{"compound": "Ge2Sb2Se5", "space_group": "P-3m1", "method": "r²SCAN+rVV10", "cell volume per atom [Å^3/atom]": 24.9}
{"compound": "GaAg6Mg3", "space_group": "P2_1/m", "system": "V_Mg^× center, Mg-rich limit", "method": "r2SCAN", "E_f [eV]": 0.80}
{"compound": "Ga4K2O7", "space_group": "P2_1/c", "method": "an optimally tuned hybrid (PBE-based)", "SR exact-exchange weight from optimal tuning [%]": 29.6, "second central moment of the Wannier function used in the tuning procedure [Å²]": 1.04}
{"compound": "SnNi7B16O32", "space_group": "C2", "method": "r²SCAN+U", "net magnetization [μ_B/atom]": 0.04}
{"compound": "(10-11)-oriented PbZnCa surface", "space_group": "P6_3/mmc", "method": "r2SCAN", "remark": "perhaps lowered by a distortion", "γ_surf [J/m^2]": 0.65}
{"compound": "iron antimonate", "space_group": "Cmmm", "method": "r²SCAN+U", "OH adsorption free energy [eV]": 2.28, "overpotential for the oxygen evolution reaction (OER) [V]": 1.10, "ΔG(OH* → O*) [eV]": 2.33, "abs(ΔG_O* − ΔG_OH* − 1.6 eV) [eV]": 0.73}
{"compound": "Ag4SnSe5", "space_group": "P21/c", "method": "r²SCAN+rVV10", "cell volume per atom [Å^3/atom]": 23.7}
{"compound": "RuZn3Hg8Te12", "space_group": "P1", "method": "r²SCAN+rVV10", "highest magnetic moment on any atom [Bohr magnetons]": 1.10, "saturation magnetization [T]": 0.00, "absolute DOS spin polarization at EF [%]": 0.00, "magnetic energy difference ΔE = E_other − EFM (lowest-energy other order) [meV per magnetic atom]": -14}
{"compound": "Cu2MgSiSe4", "space_group": "Pmn21", "method": "r2SCAN", "heat of formation [eV per atom]": -0.64}
{"compound": "Al5PtY", "space_group": "P4/mmm", "method": "r2SCAN", "cell volume per atom [Å^3/atom]": 18.2}
{"compound": "(110)-oriented PbB2Se4 surface", "space_group": "I422", "method": "r2SCAN", "γ_surf [J/m^2]": 0.25}
{"compound": "NiGeO3", "space_group": "C2/c", "method": "r²SCAN+U+rVV10", "cell volume per atom [Å^3/atom]": 10.6}